Calculated properties

When IrPd2Ge4 in P-1 (-1% uniaxial strain along [001]) is calculated with r2SCAN, the maximum first-shell bond length around germanium is 2.650 angstrom and the ⟨ε⊥⟩ is 0.469 %. When PbGe2Cl6 in C2/m (-3% [100] uniaxial strain) is calculated with r²SCAN+rVV10, the maximum first-shell bond length around germanium is 2.363 angstrom. When ZrNb2Ti3Ge2Si in Amm2 ((010) in-plane biaxial strain of +1.2%) is calculated with r2SCAN, the maximum first-shell bond length around germanium is 2.814 angstrom and the strain along the (010) plane normal is -0.823 %. We ran r2SCAN on Hf4Ti2SiGe3 in Amm2 and found that its maximum first-shell bond length around germanium is 2.835 angstrom. We ran HSE06 on monoclinic Cu2GeS3 in Cc ((100) in-plane biaxial strain of -3%) and found that its maximum first-shell bond length around germanium is 2.295 angstrom. When Ge2Si2C in Imm2 (at a pressure of 4 GPa) is calculated with r2SCAN, the maximum first-shell bond length around germanium is 2.350 angstrom and the ΔV/V is -3.342 %. We ran r2SCAN on PtNiGe2 in Pm (-1.2% biaxial strain in the (100) plane) and found that its maximum first-shell bond length around germanium is 2.936 angstrom and its strain along the (100) plane normal is 1.373 %. When Ag2YGaGeO6 in C2 (at a pressure of 1.5 GPa) is calculated with HSE06, the maximum first-shell bond length around germanium is 1.957 angstrom and the ΔV/V is -1.521 %. We ran r2SCAN on SnSi4Ge4C in Cm ((100) in-plane biaxial strain of +1.5%) and found that its maximum first-shell bond length around germanium is 2.636 angstrom and its strain along the (100) plane normal is -0.595 %. When Mg2Ge2P3As in Pm (-3% [001] uniaxial strain) is calculated with r2SCAN, the maximum first-shell bond length around germanium is 2.579 angstrom and the ⟨ε⊥⟩ is 0.863 %. We ran r2SCAN on Pb3Ge5Se2Te6 in Cm (+0.5% [100] uniaxial strain) and found that its maximum first-shell bond length around germanium is 3.498 angstrom. We ran HSE06 on Ba4SnGe3O12 in P1 (+1% biaxial strain in the (001) plane) and found that its maximum first-shell bond length around germanium is 1.822 angstrom and its strain along the (001) plane normal is -0.818 %. When post-perovskite MgGeO3 in Cmcm ((100) in-plane biaxial strain of +1%) is calculated with r2SCAN, the maximum first-shell bond length around germanium is 1.920 angstrom and the strain along the (100) plane normal is -0.210 %. When InGeS3 in C2/m (at a pressure of 1 GPa) is calculated with r²SCAN+D3(BJ), the maximum first-shell bond length around germanium is 2.260 angstrom and the ΔV/V is -2.844 %. When Cu4SiGeTe6 in Cm ((100) in-plane biaxial strain of -1.6%) is calculated with r2SCAN, the maximum first-shell bond length around germanium is 2.744 angstrom and the strain along the (100) plane normal is 1.071 %. We ran HSE06 on wurtzite-stannite Cu2HgGeS4 in Pmn2_1 ((010) in-plane biaxial strain of +2.25%) and found that its maximum first-shell bond length around germanium is 2.256 angstrom and its strain along the (010) plane normal is -1.903 %.